DFT results

| Formula | Case | Functional | Remark | Result |
|---|---|---|---|---|
| SiOCH, modeled as methylated amorphous SiO₂ with 2.8 Si-CH₃ and 1.4 OH per nm² | (cyclopentadienyl)trimethoxohafnium adsorbed, 1.45 nm² cell | transition-state theory on r2SCAN+rVV10 | not checked against measurements; one patch of a glass that a learned potential made; the slab may have a lower form | Arrhenius E_des for intact molecular desorption at 250 °C 0.99 eV; log10 of the pre-exponential factor for molecular desorption in s⁻¹ at 250 °C 21.7; log10(k_des/s⁻¹) for molecular desorption at 150 °C 9.8; log10(k_des/s⁻¹) for molecular desorption at 250 °C 12.1 |
| amorphous InGaZnO4 | O atom (bonded to 2 In and 2 Ga; 2.66 Å from the defect) at interstitial H (charge -1; as H on metal; nearest metals Ga at 1.8 Å, In at 2.0 Å, Ga at 2.9 Å, In at 2.9 Å and In at 3.0 Å) | HSE06 on r2SCAN geometries | such values missed their lab check; a learned potential made the glass; usually not the lowest form at this charge | nuclear quadrupole coupling constant C_Q of ¹⁷O 3.38 MHz |